First-principles data

| formula | system | theory | remark | result |
|---|---|---|---|---|
| InGaZnO4 (R3m) doped with titanium to 7.7×10²⁰ atoms/cm³ (6.25% of the zinc sites) | layered Ga/Zn ordering, periodically repeated neutral impurities, r2SCAN lattice of the pure host crystal, spin-orbit coupling not included | TASK on r²SCAN geometries | the same calculation in HSE06 missed its lab check | m*_opt ∥ c (undoped host, rigid bands, same n) 0.655 m₀; free-carrier optical mass for light polarized perpendicular to c (rigid-band host, equal electron concentration) 0.456 m₀ |
| GaN:O (P6_3mc, N_O = 9.2×10²⁰ cm⁻³, substitutional on 2.08% of the N sublattice) | periodic charge-neutral doping, pristine r2SCAN lattice constants, SOC not included | TASK on r²SCAN geometries | the same calculation in HSE06 missed its lab check | m*_opt ∥ c (undoped host, rigid bands, same n) 0.374 m₀; free-carrier optical mass for light polarized perpendicular to c (rigid-band host, equal electron concentration) 0.425 m₀ |
| Si3Ge (P-4m2) with In on 6.25% of the Ge sites (7.5×10²⁰ cm⁻³) | ordered alloy, periodic array of neutral dopants, at the undoped r2SCAN lattice, no spin-orbit coupling | LAK on r²SCAN geometries | the same calculation in HSE06 missed its lab check | c-axis optical effective mass of the pure host with the Fermi level rigidly shifted to give the same hole density 0.359 m₀; optical mass m*_opt normal to c (undoped host, rigid bands, same hole concentration) 0.358 m₀ |
| rhombohedral InGaZnO4 (R3m) with Si substituting for 25% of the Zn (3.1×10²¹ dopants per cm³) | layered Ga/Zn ordering, periodically repeated neutral impurities, r2SCAN lattice of the pure host crystal, spin-orbit coupling not included | TASK on r²SCAN geometries | the same calculation in HSE06 missed its lab check | m*_opt ∥ c (undoped host, rigid bands, same n) 1.10 m₀; free-carrier optical mass for light polarized perpendicular to c (rigid-band host, equal electron concentration) 0.684 m₀ |
| SnO2 (P42/mnm) with Ta on 2.08% of the Sn sites (5.7×10²⁰ cm⁻³) | periodic array of neutral dopants, at the undoped r2SCAN lattice, no spin-orbit coupling | r²SCAN | the same calculation in HSE06 missed its lab check | m*_opt ∥ c (undoped host, rigid bands, same n) 0.303 m₀; free-carrier optical mass for light polarized perpendicular to c (rigid-band host, equal electron concentration) 0.369 m₀ |
| heavily oxygen-doped GaN (P63mc, 6.25% of the nitrogen replaced, 2.7×10²¹ dopant atoms/cm³) | periodic charge-neutral doping, pristine r2SCAN lattice constants, SOC not included | TASK on r²SCAN geometries | the same calculation in HSE06 missed its lab check | m*_opt ∥ c (undoped host, rigid bands, same n) 0.557 m₀; free-carrier optical mass for light polarized perpendicular to c (rigid-band host, equal electron concentration) 0.629 m₀ |
| heavily zirconium-doped ZnO (P63mc, 2.78% of the zinc replaced, 1.2×10²¹ dopant atoms/cm³) | periodic charge-neutral doping, pristine r2SCAN lattice constants, SOC not included | r²SCAN | the same calculation in HSE06 missed its lab check | m*_opt ∥ c (undoped host, rigid bands, same n) 0.551 m₀; free-carrier optical mass for light polarized perpendicular to c (rigid-band host, equal electron concentration) 0.573 m₀ |
| heavily beryllium-doped GaN (P63mc, 2.78% of the gallium replaced, 1.2×10²¹ dopant atoms/cm³) | periodic charge-neutral doping, pristine r2SCAN lattice constants, SOC not included | TASK on r²SCAN geometries | the same calculation in HSE06 missed its lab check | c-axis optical effective mass of the pure host with the Fermi level rigidly shifted to give the same hole density 1.40 m₀; optical mass m*_opt normal to c (undoped host, rigid bands, same hole concentration) 1.39 m₀ |
| 2H-MoSe2 (P63/mmc) with a substitutional Cl_Se density of 6.7×10²⁰ cm⁻³ (2.08% of the Se sublattice) | layered bulk, neutral dopants in a periodic supercell, undoped r2SCAN+rVV10 lattice parameters, without SOC | r²SCAN on r²SCAN+rVV10 geometries | the same calculation in HSE06 missed its lab check | m*_opt ∥ c (undoped host, rigid bands, same n) 0.611 m₀; free-carrier optical mass for light polarized perpendicular to c (rigid-band host, equal electron concentration) 0.715 m₀ |
| rhombohedral InGaZnO4 (R3m) with Zr substituting for 11.1% of the Ga (1.4×10²¹ dopants per cm³) | layered Ga/Zn ordering, periodically repeated neutral impurities, r2SCAN lattice of the pure host crystal, spin-orbit coupling not included | TASK on r²SCAN geometries | the same calculation in HSE06 missed its lab check | m*_opt ∥ c (undoped host, rigid bands, same n) 0.557 m₀; free-carrier optical mass for light polarized perpendicular to c (rigid-band host, equal electron concentration) 0.444 m₀ |
| SnO2 (P42/mnm) with W on 2.08% of the Sn sites (5.7×10²⁰ cm⁻³) | periodic array of neutral dopants, at the undoped r2SCAN lattice, no spin-orbit coupling | LAK on r²SCAN geometries | the same calculation in HSE06 missed its lab check | m*_opt ∥ c (undoped host, rigid bands, same n) 0.309 m₀; free-carrier optical mass for light polarized perpendicular to c (rigid-band host, equal electron concentration) 0.376 m₀ |
| ZnO:In (P6_3mc, N_In = 5.9×10²⁰ cm⁻³, substitutional on 1.39% of the Zn sublattice) | periodic charge-neutral doping, pristine r2SCAN lattice constants, SOC not included | LAK on r²SCAN geometries | the same calculation in HSE06 missed its lab check | m*_opt ∥ c (undoped host, rigid bands, same n) 0.389 m₀; free-carrier optical mass for light polarized perpendicular to c (rigid-band host, equal electron concentration) 0.403 m₀ |
| 2H-WS2 (P63/mmc) with V on 2% of the W sites (3.7×10²⁰ cm⁻³) | bulk layered crystal, periodic array of neutral dopants, at the undoped r2SCAN+rVV10 lattice, no spin-orbit coupling | r²SCAN on r²SCAN+rVV10 geometries | the same calculation in HSE06 missed its lab check | c-axis optical effective mass of the pure host with the Fermi level rigidly shifted to give the same hole density 0.788 m₀; optical mass m*_opt normal to c (undoped host, rigid bands, same hole concentration) 0.679 m₀ |
| Si3Ge:B (P-4m2, [B] = 2.5×10²⁰ cm⁻³, 0.694% of Si sites) | ordered alloy, periodic array of neutral dopants, site beside 4 Si, at the undoped r2SCAN lattice, site symmetry -42m, no spin-orbit coupling | TASK on r²SCAN geometries | the same calculation in HSE06 missed its lab check; another form is close in energy, and other methods may prefer it | c-axis optical effective mass of the pure host with the Fermi level rigidly shifted to give the same hole density 0.284 m₀; optical mass m*_opt normal to c (undoped host, rigid bands, same hole concentration) 0.287 m₀ |
| Si3Ge:Bi (P-4m2, [Bi] = 7.5×10²⁰ cm⁻³, 2.08% of Si sites) | ordered alloy, periodic array of neutral dopants, site beside 2 Si and 2 Ge, at the undoped r2SCAN lattice, site symmetry mm2, no spin-orbit coupling | TASK on r²SCAN geometries | the same calculation in HSE06 missed its lab check; another form is close in energy, and other methods may prefer it | m*_opt ∥ c (undoped host, rigid bands, same n) 0.404 m₀; free-carrier optical mass for light polarized perpendicular to c (rigid-band host, equal electron concentration) 0.450 m₀ |
| 2H-WS2 (P63/mmc) with Ta on 3.12% of the W sites (5.7×10²⁰ cm⁻³) | bulk layered crystal, periodic array of neutral dopants, at the undoped r2SCAN+rVV10 lattice, no spin-orbit coupling | TASK on r²SCAN+rVV10 geometries | the same calculation in HSE06 missed its lab check | c-axis optical effective mass of the pure host with the Fermi level rigidly shifted to give the same hole density 0.914 m₀; optical mass m*_opt normal to c (undoped host, rigid bands, same hole concentration) 0.675 m₀ |
| Al-doped 4H-SiC (P6₃mc, 1.3×10²¹ cm⁻³, 2.78% of Si sites substituted) | periodic neutral impurity centers of 3m symmetry, hexagonal site with a first shell of 4 C, pristine r2SCAN lattice vectors, non-SOC calculation | HSE06 on r²SCAN geometries | this method missed its lab check; another form is close in energy, and other methods may prefer it | c-axis optical effective mass of the pure host with the Fermi level rigidly shifted to give the same hole density 0.937 m₀; optical mass m*_opt normal to c (undoped host, rigid bands, same hole concentration) 1.08 m₀ |
| GaN (P63mc) with Si on 6.25% of the Ga sites (2.7×10²¹ cm⁻³) | periodic array of neutral dopants, at the undoped r2SCAN lattice, no spin-orbit coupling | r²SCAN | the same calculation in HSE06 missed its lab check | m*_opt ∥ c (undoped host, rigid bands, same n) 0.593 m₀; free-carrier optical mass for light polarized perpendicular to c (rigid-band host, equal electron concentration) 0.663 m₀ |
| B-doped 4H-SiC (P6₃mc, 3.0×10²¹ cm⁻³, 6.25% of Si sites substituted) | periodic neutral impurity centers of 3m symmetry, hexagonal site with a first shell of 4 C, pristine r2SCAN lattice vectors, non-SOC calculation | LAK on r²SCAN geometries | the same calculation in HSE06 missed its lab check; another form is close in energy, and other methods may prefer it | c-axis optical effective mass of the pure host with the Fermi level rigidly shifted to give the same hole density 1.07 m₀; optical mass m*_opt normal to c (undoped host, rigid bands, same hole concentration) 1.15 m₀ |
| heavily lutetium-doped ZnO (P63mc, 2.78% of the zinc replaced, 1.2×10²¹ dopant atoms/cm³) | periodic charge-neutral doping, pristine r2SCAN lattice constants, SOC not included | r²SCAN | the same calculation in HSE06 missed its lab check | m*_opt ∥ c (undoped host, rigid bands, same n) 0.457 m₀; free-carrier optical mass for light polarized perpendicular to c (rigid-band host, equal electron concentration) 0.477 m₀ |
| Si3Ge:Bi (P-4m2, [Bi] = 2.5×10²⁰ cm⁻³, 2.08% of Ge sites) | ordered alloy supercell, periodic charge-neutral doping, pristine r2SCAN lattice constants, SOC not included | TASK on r²SCAN geometries | the same calculation in HSE06 missed its lab check | m*_opt ∥ c (undoped host, rigid bands, same n) 0.321 m₀; free-carrier optical mass for light polarized perpendicular to c (rigid-band host, equal electron concentration) 0.557 m₀ |
| InGaZnO4 (R3m) doped with hydrogen to 7.7×10²⁰ atoms/cm³ (1.56% of the oxygen sites) | crystal with Ga and Zn in separate layers, periodic array of neutral dopants, site beside 1 Ga and 3 Zn, at the undoped r2SCAN lattice, no spin-orbit coupling | LAK on r²SCAN geometries | the same calculation in HSE06 missed its lab check | m*_opt ∥ c (undoped host, rigid bands, same n) 0.400 m₀; free-carrier optical mass for light polarized perpendicular to c (rigid-band host, equal electron concentration) 0.391 m₀ |
| rhombohedral InGaZnO4 (R3m) with Zr substituting for 25% of the In (3.1×10²¹ dopants per cm³) | layered Ga/Zn ordering, periodically repeated neutral impurities, r2SCAN lattice of the pure host crystal, spin-orbit coupling not included | HSE06 on r²SCAN geometries | this method missed its lab check | m*_opt ∥ c (undoped host, rigid bands, same n) 1.05 m₀; free-carrier optical mass for light polarized perpendicular to c (rigid-band host, equal electron concentration) 0.532 m₀ |
| Si3Ge:B (P-4m2, [B] = 3.8×10²⁰ cm⁻³, 3.12% of Ge sites) | ordered alloy supercell, periodic charge-neutral doping, pristine r2SCAN lattice constants, SOC not included | HSE06 on r²SCAN geometries | this method missed its lab check | c-axis optical effective mass of the pure host with the Fermi level rigidly shifted to give the same hole density 0.329 m₀; optical mass m*_opt normal to c (undoped host, rigid bands, same hole concentration) 0.333 m₀ |